Calculated properties

ScCu₆O₈ [Fm-3m] | Meep, on r2SCAN+U with the gap of HSE06 | wire grid polarizer contrast ratio at 193 nm: 13.3 dB | WGP transmittance at 193 nm: 44 %
Cu2MgSiSe4 [Pmn21] | Meep, on r2SCAN with the gap of HSE06 | wire grid polarizer contrast ratio at 193 nm: 36.2 dB | WGP transmittance at 193 nm: 22 %
Al₂Nb₅C₃ [R-3m] | Meep, on r2SCAN+rVV10 | wire grid polarizer contrast ratio at 193 nm: 24.2 dB | WGP transmittance at 193 nm: 32 %
CoHf₄ [Cmcm] | Meep, on r2SCAN | wire grid polarizer contrast ratio at 193 nm: 18.2 dB | WGP transmittance at 193 nm: 29 %
Ti₃ScN₄ [Cmmm] | Meep, on r2SCAN | wire grid polarizer contrast ratio at 193 nm: 29.1 dB | WGP transmittance at 193 nm: 27 %
pilsenite (Bi₄Te₃) [R-3m], gap: HSE06, wavelength: 193, period: 100, width: 30, height: 150 | Meep, on r2SCAN | wire grid polarizer contrast ratio at 193 nm: 11.8 dB | WGP transmittance at 193 nm: 25 %
Hf₃GeO₈ [I-42m] | Meep, on r2SCAN with the gap of HSE06 | wire grid polarizer contrast ratio at 193 nm: 0.5 dB | WGP transmittance at 193 nm: 91 %
VMn₂O₅ [C2/c], gap: HSE06, wavelength: 193, period: 100, width: 30, height: 300 | Meep, on r2SCAN with the gap of HSE06 (remark: a lower bound) | wire grid polarizer contrast ratio at 193 nm: 59.7 dB
LuIrSn [P-62m], gap: HSE06, wavelength: 193, period: 100, width: 30, height: 150 | Meep, on r2SCAN | wire grid polarizer contrast ratio at 193 nm: 19.2 dB | WGP transmittance at 193 nm: 30 %
SnGaIn₂ [P4/mmm] | Meep, on r2SCAN+rVV10 | wire grid polarizer contrast ratio at 193 nm: 0.8 dB | WGP transmittance at 193 nm: 33 %
Ti₄Cu₃O₁₂ [Immm] | Meep, on r2SCAN+U with the gap of HSE06 | wire grid polarizer contrast ratio at 193 nm: 14.0 dB | WGP transmittance at 193 nm: 27 %
In₄GeSb₂Te [I-42m] | Meep, on r2SCAN with the gap of HSE06 | wire grid polarizer contrast ratio at 193 nm: 11.6 dB | WGP transmittance at 193 nm: 28 %